Calculated properties

Within DFT (PBE), Zn3S2Se (P3m1) (+1.2% biaxial strain in the (11-20) plane) is found to have a strain component in the direction normal to (11-20) of -0.813 %.

Within DFT (PBEsol), Ni3AgIn6 intermetallic (P3m1) (-1.2% biaxial strain in the (11-20) plane) is found to have a strain component in the direction normal to (11-20) of 1.053 %.

PdCo5 intermetallic (P-6m2) (+1.2% biaxial strain in the (11-20) plane) was studied in DFT (PBE), where its strain component in the direction normal to (11-20) equals -0.941 %.

Within DFT (PBE), TaCr2 (P63/mmc) (+2.4% biaxial strain in the (11-20) plane) is found to have a strain component in the direction normal to (11-20) of -2.331 %.

Within PBE+D3(BJ), Ti2Pt3Se10 (P-3m1) (-1% biaxial strain in the (11-20) plane) is found to have a strain component in the direction normal to (11-20) of 0.534 %.

Within DFT (PBEsol), IrCo intermetallic (R-3m) (-1.6% biaxial strain in the (11-20) plane) is found to have a strain component in the direction normal to (11-20) of 0.963 %.

Within DFT (PBEsol), InGaN2 (indium gallium nitride) (P3m1) (+1.5% biaxial strain in the (11-20) plane) is found to have a strain component in the direction normal to (11-20) of -1.121 %.

GaAlN2 (gallium aluminum nitride) (P3m1) (-1.6% biaxial strain in the (11-20) plane) was studied in DFT (PBE), where its strain component in the direction normal to (11-20) equals 1.050 %.

Within r2SCAN meta-GGA, hexagonal WSi2 (P6222) (-1% biaxial strain in the (11-20) plane) is found to have a strain component in the direction normal to (11-20) of 0.515 %.

Within DFT (PBEsol), siderite (FeCO3) (R-3c) (+1% biaxial strain in the (11-20) plane) is found to have a strain component in the direction normal to (11-20) of -0.885 %.

Within DFT (PBEsol), TiSiC2 (P3m1) (-0.8% biaxial strain in the (11-20) plane) is found to have a strain component in the direction normal to (11-20) of 0.653 %.

SiSn (P3m1) (+1% biaxial strain in the (11-20) plane) was studied in DFT (PBEsol), where its strain component in the direction normal to (11-20) equals -0.743 %.

In2O3 (indium oxide) (P3121) (-1% biaxial strain in the (11-20) plane) was studied in r2SCAN meta-GGA, where its strain component in the direction normal to (11-20) equals 0.924 %.

InScZnO4 (indium scandium zinc oxide) (R3m) (+0.8% biaxial strain in the (11-20) plane) was studied in DFT (PBEsol), where its strain component in the direction normal to (11-20) equals -0.795 %.

Within DFT (PBEsol), Ba2ZrTiS6 (P-3m1) (-3.6% biaxial strain in the (11-20) plane) is found to have a strain component in the direction normal to (11-20) of 2.403 %.

Within DFT (PBE), ZrRuC (zirconium ruthenium carbide) (P-62m) (-2.4% biaxial strain in the (11-20) plane) is found to have a strain component in the direction normal to (11-20) of 2.250 %.

Within DFT (PBEsol), rhombohedral Al4C3 (+3% biaxial strain in the (11-20) plane) is found to have a strain component in the direction normal to (11-20) of -1.415 %.

Within DFT (PBE), MgCdZn2O4 (P3m1) (+2.25% biaxial strain in the (11-20) plane) is found to have a strain component in the direction normal to (11-20) of -2.224 %.

GaAl4As5 (R3m) (-0.5% biaxial strain in the (11-20) plane) was studied in DFT (PBEsol), where its strain component in the direction normal to (11-20) equals 0.320 %.

WSiC2 (P63mc) (-2% biaxial strain in the (11-20) plane) was studied in DFT (PBEsol), where its strain component in the direction normal to (11-20) equals 1.542 %.

Within DFT (PBEsol), In3GaAl2Sb6 (indium gallium aluminum antimonide) (P3m1) (-0.5% biaxial strain in the (11-20) plane) is found to have a strain component in the direction normal to (11-20) of 0.419 %.

Zr3HfC3N (R3m) (+1.6% biaxial strain in the (11-20) plane) was studied in DFT (PBEsol), where its strain component in the direction normal to (11-20) equals -0.784 %.

Within DFT (PBEsol), EuCdZnP2 (europium cadmium zinc phosphide) (P3m1) (+3% biaxial strain in the (11-20) plane) is found to have a strain component in the direction normal to (11-20) of -1.849 %.

rhombohedral NbLiO3 (R3c) (+3% biaxial strain in the (11-20) plane) was studied in DFT (PBEsol), where its strain component in the direction normal to (11-20) equals -1.815 %.

Within DFT (PBEsol), B2NP (R3m) (+0.8% biaxial strain in the (11-20) plane) is found to have a strain component in the direction normal to (11-20) of -0.324 %.

211 MAX phase AlNb2C (+0.8% biaxial strain in the (11-20) plane) was studied in DFT (PBEsol), where its strain component in the direction normal to (11-20) equals -0.514 %.

GaAlSb2 (gallium aluminum antimonide) (P3m1) (+2% biaxial strain in the (11-20) plane) was studied in DFT (PBEsol), where its strain component in the direction normal to (11-20) equals -1.117 %.

Zn6Cd2S5Se3 (P3m1) (+1.5% biaxial strain in the (11-20) plane) was studied in DFT (PBEsol), where its strain component in the direction normal to (11-20) equals -1.309 %.

W2MoO9 (tungsten molybdenum oxide) (P-3m1) (+2.4% biaxial strain in the (11-20) plane) was studied in DFT (PBEsol), where its strain component in the direction normal to (11-20) equals -1.837 %.

Fe2CoNi intermetallic (P-6m2) (+1% biaxial strain in the (11-20) plane) was studied in DFT (PBEsol), where its strain component in the direction normal to (11-20) equals -0.845 %.

Within DFT (PBE), WCr3N4 (tungsten chromium nitride) (P-6m2) (-2.4% biaxial strain in the (11-20) plane) (remark: doubtful) is found to have a strain component in the direction normal to (11-20) of 1.607 %.

Ge3Si (P-3m1) (+2% biaxial strain in the (11-20) plane) was studied in DFT-LDA, where its strain component in the direction normal to (11-20) equals -0.869 %.